First-principles data

HLE17 predicts that CaTiCl6 in #148 has a median optical transition energy of 5.415 eV.
r2SCAN predicts that chalcopyrite CuAlSe2 (ε_[001] = -0.5%, uniaxial) has a hole eff. mass (directional harmonic avg.) of 0.490 m_e, an E_strained − E_unstrained of 0.102 meV atom⁻¹ and a uniaxial stress σ (positive in tension) of -0.272 GPa.